First-principles data

## Bi3SbS2Te4 (P1), V_{Bi}× (next to 4 S and 2 Te), 30-site supercell
HSE06+D3(BJ) results
remark: doubtful: the k-mesh, or the interpolation on it, may be too coarse
calculated widest gap near the Fermi level: 0.554 eV

## scandium(III) sulfide (010) surface (Fddd), 10.3 Å thick film
r²SCAN results
ionization energy: 5.83 eV

## CaPdSeO6 (P312), (11-20) surface, 10.0 Å film
GGA-PBEsol results
calculated smallest direct gap: 0.362 eV

## Pd5Al3 (P6_3/mcm), Xe_{i}×, 32-site supercell
vdW-DF3-opt1 results
density of states within about 0.4 eV of the Fermi level: 0.293 states/eV per atom